DFT results

DFT (r2SCAN) run on an extra Ba atom in amorphous Al2O3, Fermi level at mid-gap (remark: not checked against measurements; a learned potential made the glass) finished: preferred charge state = 2 e
RPBE-D3//r2SCAN+rVV10 run on Ti(OiPr)4 adsorbed on fluorinated monoclinic HfO2(-111), with 18.3 F per nm², non-dissociative adsorption, θ = 0.57 nm⁻² (remark: not checked against measurements; the surface is metastable, as it has a lower form; a bond of the surface opens) finished: E_slab+ads − E_slab − E_ads,free = -1.73 eV
harmonic transition-state theory on rev-vdW-DF2 run on the reaction NH* → H* + N* on Ru(10-15) (remark: this method missed its lab check on barriers) finished: log10 k_fwd (s⁻¹) at 200 °C = 3.2, log10 k_fwd (s⁻¹) at 300 °C = 5.0, log10 k_fwd (s⁻¹) at 400 °C = 6.2, log10 k_b (s⁻¹ per site, unit coverages) at 300 °C = 1.8
ωB97M-V/SMD//B3LYP-D4 run on second transition state in the aqueous cleavage of the Ge-H bond of Ge(GeH3)(OH)2-H (a cluster model of germanium) by HF, 3 further explicit waters, etchant at 1 mol/L, associative path; at this point: Ge-H breaks and H transfer finished: bond order (Wiberg) of the Ge–H linkage to the departing fragment = 0.35, IAO-derived charge of the germanium center = 1.27 e, charge of the departing H atom in the intrinsic atomic orbital basis = -0.22 e